DFT results

According to PBEsol on HSE06 geometries, Fe on Ga's site next to S on N's site in wurtzite GaN (P63mc) (charge +1, spin 5/2, about C3v symmetry, nucleus: Ga with 4 N at 1.93 to 1.96 Å, 2.92 Å from the atom with the most spin, mean of 3 alike) (remark: the isotropic part lacks core polarization) has an A_iso(⁶⁹Ga) of 9.06 MHz and a ⁶⁹Ga anisotropic hyperfine parameter b (A∥ = a + 2b) of 1.41 MHz.
According to r²SCAN on HSE06 geometries, a pair made of a native O interstitial and an In substitutional on Ga (O_{i}–In_{Ga}) in beta-gallium oxide (C2/m, monoclinic) (charge -1, spin 1/2, on the Ga site with 6 O at a mean 2.00 Å, about C1 symmetry, nucleus: Ga with 6 O at 1.92 to 2.13 Å, 2.68 Å from the atom with the most spin) (remark: this charge is never the stable one; the isotropic part lacks core polarization; in a test radical the isotropic part was over 25% off the all-electron value) has an A_iso(⁶⁹Ga) of -20.4 MHz and a ⁶⁹Ga anisotropic hyperfine parameter b (A∥ = a + 2b) of -0.54 MHz.
At the DD-PBE0 on HSE06 geometries level, Te on As's site next to a vacancy of Ga in zinc-blende GaAs (F-43m) (charge 0, spin 1, about C3v symmetry, nucleus: Ga with 4 As at 2.44 to 2.47 Å, 2.44 Å from the atom with the most spin, mean of 3 alike) (remark: the ground state is unsure; probably depends on the cell's size; the isotropic part lacks core polarization) shows an A_iso(⁶⁹Ga) of -15.7 MHz and a ⁶⁹Ga anisotropic hyperfine parameter b (A∥ = a + 2b) of 1.06 MHz.